Calculated properties

When As on Si's site next to Mg on Si's site in 4H-SiC (P63mc) (4H polytype, charge +1, spin 1, on the hexagonal site of Si and the quasi-cubic site of Si, about Cs symmetry, nucleus: Si with 4 C at 1.85 to 1.88 Å, 1.85 Å from the atom with the most spin, mean of 2 alike) is calculated with HSE06 hybrid DFT (remark: the isotropic part lacks core polarization), the isotropic hyperfine interaction with the ²⁹Si nucleus is 14.4 MHz and the b(²⁹Si) (A∥ = a + 2b) is -0.40 MHz.

When the Se-Ni pair (Se_Si–Ni_i) in diamond cubic Si (Fd-3m) (charge +1, spin 1/2, about Cs symmetry, nucleus: Si with 4 Si at 2.35 to 2.36 Å, 7.89 Å from the atom with the most spin, mean of 2 alike) is calculated with r2SCAN on HSE06 geometries (remark: probably depends on the cell's size; the isotropic part lacks core polarization), the isotropic hyperfine interaction with the ²⁹Si nucleus is -11.9 MHz and the b(²⁹Si) (A∥ = a + 2b) is -0.98 MHz.

When a substitutional Se impurity at the N site in beta-Si3N4 (P6_3/m) (charge -2, spin 1/2, on the N site with 3 Si at a mean 1.74 Å, about C1 symmetry, nucleus: Si with 3 N at 1.79 to 1.86 Å, 1 Se at 2.36 Å and 1 Si at 2.45 Å, 2.99 Å from the atom with the most spin) is calculated with PBEsol on HSE06 geometries (remark: this charge is never the stable one; the isotropic part lacks core polarization), the isotropic hyperfine interaction with the ²⁹Si nucleus is -129 MHz and the b(²⁹Si) (A∥ = a + 2b) is -9.15 MHz.

We ran PBEsol on HSE06 geometries on Ge on Hf's site in HfSiO4 (I41/amd) (charge +1, spin 1/2, about C1 symmetry, nucleus: Si with 4 O at 1.57 to 1.67 Å, 1.67 Å from the atom with the most spin) (remark: the isotropic part lacks core polarization) and found that its isotropic hyperfine interaction with the ²⁹Si nucleus is 21.7 MHz and its b(²⁹Si) (A∥ = a + 2b) is -0.42 MHz.

We ran DD-PBE0 on HSE06 geometries on the P-P pair (P_Ge–P_Si) in zinc-blende Si0.5Ge0.5 (an ordered alloy, charge +1, spin 1/2, about C3v symmetry, nucleus: Si with 4 Ge at 2.39 to 2.40 Å, 3.87 Å from the atom with the most spin, mean of 3 alike) (remark: rough, as it's sensitive to the k-mesh; the isotropic part lacks core polarization) and found that its isotropic hyperfine interaction with the ²⁹Si nucleus is -20.8 MHz and its b(²⁹Si) (A∥ = a + 2b) is -1.60 MHz.